[harmonic transition-state theory on rev-vdW-DF2] ring opening of adsorbed cyclo[CCCCHCH] to adsorbed CCHCHCC on the mixed Si/Ti-terminated Ti5Si3(0001) surface (remark: this method missed its lab check on barriers; the program warned about an electronic state): 200 °C forward rate constant, log10(k/s⁻¹) = -0.8, 300 °C forward rate constant, log10(k/s⁻¹) = 1.7, 400 °C forward rate constant, log10(k/s⁻¹) = 3.4, common logarithm of the rate constant of the back reaction in s⁻¹ at 300 °C = 8.3
[RPBE//rev-vdW-DF2] adsorbed C atom on the Si-terminated Mo3Si(110) surface precovered with 3.0 CO/nm², 1.35 nm² cell (remark: the same calculation in rev-vdW-DF2 missed its lab check on clean surfaces): E_f (vs. CH4(g), H2(g)) = 2.64 eV, adsorption energy relative to that on the clean surface (positive = destabilized) = -0.11 eV
[PBEsol] amorphous SiO2 with 4.1 Si-CH3 per nm², band of the antisymmetric Si-C stretch of CH3 bonded to Si (mixed with the rock of CH3 bonded to Si; motion of the slab's own bonds; one mode per cell), 1.5 nm² cell (remark: one small patch, and a learned potential made the glass): average length of the stretching bonds = 1.850 angstrom
[r2SCAN+rVV10] amine-functionalized monoclinic HfO2(001) bearing 3.8 bridging NH2 and 3.8 bridging OH groups per square nanometer, surface Hf atom (bonded to 5 O, and to O of the adsorbate; 1.4 Å below the adsorbate-free surface's top heavy atom) beside reacted atomic O (turned into H2NO (with NH2 from the slab, on Hf)), coverage 0.95 per nm² (remark: the surface is metastable, as it has a lower form; other products may be lower): length of the shortest hafnium–oxygen bond = 1.97 angstrom, max. Hf-O bond distance = 2.19 angstrom, distance from surface Hf to the bonded O atom of the adsorbate = 2.11 angstrom
[transition-state theory on rev-vdW-DF2//r2SCAN+rVV10] fluorinated α-Al2O3(0001) with 15.3 F/nm², ligand transfer F* + Al(CH3)3 → CH3* + AlF(CH3)2, which hands CH3 to a top Al atom (originally bonded to 3 O and 3 F; already with 1 CH3 in place of as many F), 1.37 nm² cell (remark: r2SCAN+rVV10 missed its lab check on barriers; a surface atom is also pulled from its site; other bonds change too; the products lie above the transition state): log10 of the first-order rate constant in s⁻¹ for reaction of the adsorbed reactant at 150 °C = -11.5, log10 of the first-order rate constant in s⁻¹ for reaction of the adsorbed reactant at 250 °C = -6.8, log10 of the first-order rate constant in s⁻¹ for reaction of the adsorbed reactant at 350 °C = -3.7
[r2SCAN with semicore states] amorphous indium gallium oxide with an atomic In:Ga ratio of 1:2, O atom (bonded to 2 In and 2 Ga at 2.00 to 2.39 Å), defect-free, quenched sample 4 (remark: such values missed their lab check; a learned potential made the glass): ¹⁷O QCC (C_Q) = -2.09 MHz
[optB88-vdW//rev-vdW-DF2] reaction Ru(cymene)(chd)* → Ru(chd)* + cymene* on Ru(0001) precovered with 5.0 H per nm², 1.59 nm² cell, chd: 1,3-cyclohexadiene, cymene: p-cymene (remark: the same calculation in rev-vdW-DF2 missed its lab check on clean surfaces' barriers; the search may have missed a lower arrangement of the layer; the clean surface's value is doubtful; DFT didn't follow the whole path): change in apparent activation energy relative to the clean surface, both measured from the gas phase = 0.06 eV
[r²SCAN] wurtzite GaN in P63mc, sulfur substituting for nitrogen adjacent to boron substituting for gallium, charge +1, Cs symmetry, local vibrational mode: the highest of 8: fraction of the mode's kinetic energy localized on the defect's B atom = 0.57, mode kinetic energy fraction on N at 1.59 Å from the defect B atom (higher value of 2 such neighbors) = 0.11, fraction of the mode's kinetic energy on an N atom 1.59 Å from the defect's B (smaller fraction of 2 such atoms) = 0.09, fraction of the mode's kinetic energy on one N atom 1.60 Å from the defect B atom = 0.07, angle between the c axis and the displacement of the defect B atom = 87 °
[HSE06] BN in F-43m, O on N's site next to a vacancy of B, charge +1, spin 3/2, about C3v symmetry, nucleus: B with 4 N at 1.56 to 1.57 Å, 3.81 Å from the atom with the most spin, mean of 3 alike (remark: a state with opposed spins is lower; not HSE06's ground state; in a test radical the isotropic part was over 25% off the all-electron value): A(¹¹B) principal value (smallest in magnitude) = 0.26 MHz, boron-11 HFC principal value (second largest in magnitude) = 0.28 MHz, ¹¹B principal hyperfine component Azz (largest in magnitude) = 1.60 MHz, core contribution to A_iso(¹¹B) = -0.23 MHz
[rev-vdW-DF2] two-layer MgBr2 in parallel orientation (bottom layer AbC, top layer BcA), sites lettered from the bottom, anions in capitals (remark: not checked against measurements; sensitive to the choice of valence shells): bilayer energy minus that of the AbC AbC stacking sequence = 2.45 meV per unit cell, vertical separation between the closest atomic planes of neighboring layers = 3.275 angstrom
[r²SCAN] interstitial O in amorphous In-Ga-Zn-O with an In:Ga:Zn atomic ratio of 1:2:1, at a site where it rests at charge 0 as a peroxide ion, with O bonded to In at 2.11 Å, Zn at 2.11 Å, and O bonded to Ga at 1.85 Å, In at 2.32 Å (remark: a learned potential made the glass; not checked against measurements, and a related check on crystals missed; a single hole may be bound too weakly; one site in one model): effective correlation energy U_eff = 0.04 eV
[HSE06] HfZrO4 in Pc, hydrogen at an interstitial site adjacent to scandium substituting for hafnium, polar orthorhombic phase, Hf and Zr in alternate (001) planes, charge +1, spin 1/2, about C1 symmetry, nucleus: Hf with 7 O at 2.02 to 2.26 Å, 2.26 Å from the atom with the most spin: integrated spin magnetization in the atom's Voronoi volume = -0.012 electrons, p-orbital spin population in the atom's PAW sphere = -0.001 electrons, atomic d spin population ρd (PAW sphere) = -0.011 electrons
[HSE06-D3(BJ) on r2SCAN+rVV10 geometries] a 5-layer stack of MoSe2 in AbA BcB AbA CaC AbA stacking, sites lettered from the bottom, anions in capitals (remark: not checked against measurements): potential step (top vacuum minus bottom vacuum) = 1.3 mV, out-of-plane 2D polarization (positive upward) = 0.012 pC/m
[ωB97M-V/SMD//B3LYP-D4] fourth transition state in the aqueous cleavage of the Ge-O bond of Ge(OH)F2-OSiH3 (a cluster model of SiGe's oxide) by acid hydrolysis with H3O⁺, 3 further explicit waters, etchant at 1 mol/L, associative path; at this point: Ge-O breaks: Ge–O(leaving group) Wiberg bond index = 0.06, intrinsic atomic orbital (IAO) charge on the Ge center = 1.92 e, IAO atomic charge on the departing O atom = -0.89 e
[harmonic transition-state theory on r2SCAN+rVV10//rev-vdW-DF2] SiCl3I* → SiCl2I* + Cl* on the Si-terminated Mo5Si3(110) surface (remark: the same calculation in rev-vdW-DF2 missed its lab check on barriers; DFT didn't follow the whole path): 200 °C forward rate constant, log10(k/s⁻¹) = 9.5, 300 °C forward rate constant, log10(k/s⁻¹) = 10.1, 400 °C forward rate constant, log10(k/s⁻¹) = 10.4, base-10 logarithm of the per-site reverse rate constant in s⁻¹ at 300 °C and unit coverages = -1.2, log10 of the reactive sticking probability at 300 °C = -1.2
[r²SCAN] amorphous Ga2O3, O atom (bonded to 3 Ga; 2.52 Å from the defect) at an O vacancy (charge +2; the missing O was bonded to 3 Ga; nearest metals Ga at 1.8 Å, Ga at 2.5 Å, Ga at 2.5 Å, Ga at 2.5 Å and Ga at 3.1 Å) (remark: not checked against measurements; a learned potential made the glass; includes a lasting rearrangement of the glass; without the cell's charged background, about 0.2 eV higher per unit of positive charge; with the core hole its sign may differ): O 1s XPS binding energy shift (initial-state approximation) referenced to the mean of all O sites in the defect-free film = 0.12 eV, O 1s BE shift (initial state only, same atom, defective minus pristine) = 0.65 eV